Calculated properties

ZrGa2-type Al2Ti, (100) surface plane, slab thickness = 3.9 Å / PET-OMAD-S (machine-learned potential) / specific surface energy 1.86 J m-2
ordered Ge0.5Si0.5O2 [Pc], (010) surface plane, slab thickness = 5.1 Å / PBEsol / specific surface energy 0.69 J m-2
NiPd [R-3m], (11-20) surface plane, slab thickness = 9.4 Å / PBEsol (remark: doubtful: it includes the strain energy of another functional's geometry) / specific surface energy 2.24 J m-2
Te8TiW [P422], (110) surface plane, slab thickness = 9.1 Å / WC (remark: doubtful: it includes the strain energy of another functional's geometry) / specific surface energy 0.28 J m-2
ilmenite CdO3Sn [R-3], (11-20) surface plane, slab thickness = 11.0 Å / PET-OMAD-S (machine-learned potential) / specific surface energy 1.18 J m-2
As2Nb [C2/m], (100) surface plane, slab thickness = 4.1 Å / PBE / specific surface energy 1.01 J m-2
C2Zr3 [R-3c], (0001) surface plane, slab thickness = 5.4 Å / SevenNet-l3i5 (machine-learned potential) / specific surface energy 1.64 J m-2
rock-salt HfN [Fm-3m], (001) surface, 9.1 Å film / PBE / specific surface energy 1.50 J m-2